| Crystal | Method | Stretched C–C distance of the dissociating bond in the transition state [angstrom] | Magnitude of the TS imaginary frequency with the slab atoms held fixed [cm^-1] | Q_ads^TS (Bader, net) [e] | Zero-point energy contribution to the forward activation barrier [eV] |
|---|---|---|---|---|---|
| splitting of CHCHC* into CHC* and CH* on the Mo5Si3(110) surface with silicon as the outermost layer | rev-vdW-DF2 | 1.91 | 441 | -2.61 | -0.09 |
| step with initial state cyclo[CCCHCHCCHCHCH]* and final state CHCHCCCHCHCCH* on Rh (100) | rev-vdW-DF2 | 1.91 | 550 | -0.72 | -0.12 |
| step with initial state cyclo[CCCHCHCH]* and final state CCHCHCHC* on Ir (100) | rev-vdW-DF2 | 2.06 | 558 | -0.40 | -0.08 |
| the reaction CCHCHCHCC* → CCHCHCHC* + C* on Pt(111) | rev-vdW-DF2 | 1.98 | 364 | -0.44 | -0.07 |